With r²SCAN+U, we obtain for Na9FeMo6O24 (R-3, #148) a net magnetization of 0.12 μB per atom. With DFT-r2SCAN, we obtain for Na3UNp2S6 (C2/m, #12) a net magnetization of 0.00 μB per atom. Calculations on Co4PdIn5 (P4/mmm, #123) with DFT-r2SCAN yield a net magnetization of 0.00 μB per atom. Calculations on Rb3AgPu2O9 (P-3m1, #164) with r²SCAN+U yield a net magnetization of 0.00 μB per atom. Calculations on La2AgBi (P4/mmm) with r²SCAN+rVV10 yield a net magnetization of 0.24 μB per atom. With r²SCAN+rVV10, we obtain for Rb3La3NpS8 (R-3m, #166) a net magnetization of 0.00 μB per atom. With DFT-r2SCAN, we obtain for Fe3Co5 (P4/mmm, #123) a net magnetization of 2.26 μB per atom. Calculations on Sc5Al2 (R-3m, #166) with DFT-r2SCAN yield a net magnetization of 0.00 μB per atom. Calculations on Sc3Zr3RhTe2 (P-62m, #189) with DFT-r2SCAN yield a net magnetization of 0.11 μB per atom. With DFT-r2SCAN, we obtain for CaIrF6 (Fm-3m) a net magnetization of 0.12 μB per atom. With r²SCAN+U, we obtain for AmV(PO4)2 (C2/m, #12) a net magnetization of 0.00 μB per atom. Calculations on RbTcF6 (R-3m) with DFT-r2SCAN yield a net magnetization of 0.25 μB per atom. With r²SCAN+U+rVV10, we obtain for TiIBr2 (Amm2) a net magnetization of 0.00 μB per atom. Calculations on Sr2CuO2(CO3) (I4/m, #87) with r²SCAN+U yield a net magnetization of 0.00 μB per atom. With r²SCAN+U, we obtain for TlCdVF6 (Imma, #74) a net magnetization of 0.00 μB per atom. Calculations on Mg2FeIrAs2 (P-1, #2) with DFT-r2SCAN yield a net magnetization of 0.00 μB per atom. Calculations on Ra2BiFeO6 (Fm-3m, #225) with r²SCAN+U yield a net magnetization of 0.00 μB per atom. Calculations on InAm2NbO7 (Imma, #74) with DFT-r2SCAN yield a net magnetization of 1.09 μB per atom. Calculations on MnGeI4 (C2/m) with r²SCAN+U+rVV10 yield a net magnetization of 0.00 μB per atom. With r²SCAN+U, we obtain for Li4CrO4 (Cmcm) a net magnetization of 0.22 μB per atom. With DFT-r2SCAN, we obtain for CaLa5In4 (P4/mmm, #123) a net magnetization of 0.00 μB per atom. With r²SCAN+U, we obtain for Cs2RbUF8 (I-4m2, #119) a net magnetization of 0.08 μB per atom. With DFT-r2SCAN, we obtain for Sr2Ni2In (Cmmm, #65) a net magnetization of 0.09 μB per atom. With DFT-r2SCAN, we obtain for Sc2Fe5GeB2 (P4/mbm, #127) a net magnetization of 0.74 μB per atom.